First-principles data

DFT-HSE06 run on In2SbAs (space group P-6m2), at a pressure of 2 GPa finished: D(E) averaged from about 0.4 eV below to about 0.4 eV above E_F = 0.332 states/eV per atom
DFT-HSE06 run on Ti-Nb-W-Al compound TiNbW2Al12 (space group Pmmm), [100] axis strained by +1.5%, remaining dimensions unchanged finished: D(E) averaged from about 0.4 eV below to about 0.4 eV above E_F = 0.249 states/eV per atom
DFT-HSE06 run on Mo-Pt-Ni compound Mo4PtNi (space group P2/m) finished: D(E) averaged from about 0.4 eV below to about 0.4 eV above E_F = 0.619 states/eV per atom
DFT-PBEsol run on Ti-V-Mn compound TiV3Mn4 (space group Fmmm) finished: D(E) averaged from about 0.4 eV below to about 0.4 eV above E_F = 0.588 states/eV per atom, near-E_F spin polarization = -9.38 %, largest atomic spin magnetic moment = 0.232 μB, ΔE relative to the Pmmm configuration = 2.234 meV atom⁻¹